We ran DFT (r2SCAN) on Ti8Ni3Pd in #123 and found that its L* (CIELAB colour) is 81, its CIELAB red-green coordinate a* is -4, its b* value is 7 and its chroma C* is 8.
When Zr3Co2RhGa3 in P-62m is calculated with DFT (r2SCAN), the L* (CIELAB colour) is 79, the CIELAB red-green coordinate a* is -1, the b* value is 2 and the chroma C* is 2.
When Ba3Ga2Ge2 in C2/m is calculated with DFT (r2SCAN), the L* (CIELAB colour) is 71, the CIELAB red-green coordinate a* is -2, the b* value is -2 and the chroma C* is 3.
We ran DFT (r2SCAN) on Hf4N in #221 and found that its L* (CIELAB colour) is 75, its CIELAB red-green coordinate a* is 5, its b* value is 3 and its chroma C* is 6.
When LaY2AlN in #123 is calculated with DFT (r2SCAN), the L* (CIELAB colour) is 77, the CIELAB red-green coordinate a* is 0.00, the b* value is 0.00 and the chroma C* is 0.00.
We ran DFT (r2SCAN) on Sr7Al10 in R-3m and found that its L* (CIELAB colour) is 79, its CIELAB red-green coordinate a* is 0.00, its b* value is 3 and its chroma C* is 3.
We ran DFT (r2SCAN) on Hf2CoNi in #123 and found that its L* (CIELAB colour) is 73, its CIELAB red-green coordinate a* is 0.00, its b* value is 4 and its chroma C* is 4.
When La4PtAsS2 in #10 is calculated with r2SCAN+rVV10, the L* (CIELAB colour) is 55, the CIELAB red-green coordinate a* is -5, the b* value is -4 and the chroma C* is 6.
When CuAs2Se in #156 is calculated with r2SCAN+rVV10, the L* (CIELAB colour) is 68, the CIELAB red-green coordinate a* is -2, the b* value is 2 and the chroma C* is 3.
When Ir2HfAl in #123 is calculated with DFT (r2SCAN), the L* (CIELAB colour) is 72, the CIELAB red-green coordinate a* is -1, the b* value is -5 and the chroma C* is 5.
When Mg4AgZn3 in #166 is calculated with DFT (r2SCAN), the L* (CIELAB colour) is 94, the CIELAB red-green coordinate a* is 2, the b* value is 3 and the chroma C* is 4.
We ran r2SCAN+rVV10 on BaSbI in #63 and found that its L* (CIELAB colour) is 63, its CIELAB red-green coordinate a* is 29, its b* value is 28 and its chroma C* is 40.
We ran DFT (r2SCAN) on Ag2ZrIn in #99 and found that its L* (CIELAB colour) is 72, its CIELAB red-green coordinate a* is 3, its b* value is -5 and its chroma C* is 6.
We ran DFT (r2SCAN) on YZrSi in #129 and found that its L* (CIELAB colour) is 75, its CIELAB red-green coordinate a* is -4, its b* value is 1 and its chroma C* is 4.
When Rh3Se2 in #15 is calculated with DFT (r2SCAN), the L* (CIELAB colour) is 80, the CIELAB red-green coordinate a* is -1, the b* value is -1 and the chroma C* is 1.
When Ba2Pd4SnBi3 in P-4m2 is calculated with r2SCAN+rVV10, the L* (CIELAB colour) is 71, the CIELAB red-green coordinate a* is 16, the b* value is 14 and the chroma C* is 21.
We ran r2SCAN+rVV10 on La5Bi4As in #139 and found that its L* (CIELAB colour) is 67, its CIELAB red-green coordinate a* is -1, its b* value is -1 and its chroma C* is 2.
When Ca2PtGa7 in #115 is calculated with DFT (r2SCAN), the L* (CIELAB colour) is 82, the CIELAB red-green coordinate a* is -2, the b* value is -1 and the chroma C* is 3.
When Y4Te7 in #111 is calculated with r2SCAN+rVV10, the L* (CIELAB colour) is 60, the CIELAB red-green coordinate a* is 1, the b* value is -11 and the chroma C* is 11.
We ran DFT (r2SCAN) on MgZr3Rh4 in #166 and found that its L* (CIELAB colour) is 69, its CIELAB red-green coordinate a* is 2, its b* value is -5 and its chroma C* is 6.
We ran r2SCAN+rVV10 on Ca4Ni3Bi8 in #115 and found that its L* (CIELAB colour) is 80, its CIELAB red-green coordinate a* is 5, its b* value is 12 and its chroma C* is 13.
We ran DFT (r2SCAN) on Nb5Rh4Pt in #123 and found that its L* (CIELAB colour) is 84, its CIELAB red-green coordinate a* is -2, its b* value is 3 and its chroma C* is 3.
We ran DFT (r2SCAN) on KRuRhAs2 in I-4m2 and found that its L* (CIELAB colour) is 72, its CIELAB red-green coordinate a* is -5, its b* value is 1 and its chroma C* is 5.
We ran r2SCAN+rVV10 on Ca4RhCuZn2 in P-6m2 and found that its L* (CIELAB colour) is 82, its CIELAB red-green coordinate a* is 0.00, its b* value is 8 and its chroma C* is 8.
We ran DFT (r2SCAN) on SmNiZn in #189 and found that its L* (CIELAB colour) is 80, its CIELAB red-green coordinate a* is -2, its b* value is -1 and its chroma C* is 2.
When Sr2LaCu6 in P6/mmm is calculated with DFT (r2SCAN), the L* (CIELAB colour) is 77, the CIELAB red-green coordinate a* is 6, the b* value is 4 and the chroma C* is 7.
We ran r2SCAN+rVV10 on La6NiOs2Br3 in C2/m and found that its L* (CIELAB colour) is 67, its CIELAB red-green coordinate a* is -3, its b* value is -1 and its chroma C* is 3.
We ran DFT (r2SCAN) on Sr2Au4Zn2Ga in #139 and found that its L* (CIELAB colour) is 79, its CIELAB red-green coordinate a* is 10, its b* value is -1 and its chroma C* is 10.
When ordered Hf0.5Ti0.5Pt in #38 is calculated with DFT (r2SCAN), the L* (CIELAB colour) is 78, the CIELAB red-green coordinate a* is 1, the b* value is 4 and the chroma C* is 5.
We ran DFT (r2SCAN) on LaAu4Al4 in #137 and found that its L* (CIELAB colour) is 82, its CIELAB red-green coordinate a* is 0.00, its b* value is 3 and its chroma C* is 3.
We ran DFT (r2SCAN) on Ag3O4 in #14 and found that its L* (CIELAB colour) is 69, its CIELAB red-green coordinate a* is 2, its b* value is -8 and its chroma C* is 8.
When Y8PtTe4S3 in #166 is calculated with r2SCAN+rVV10, the L* (CIELAB colour) is 61, the CIELAB red-green coordinate a* is 9, the b* value is 7 and the chroma C* is 11.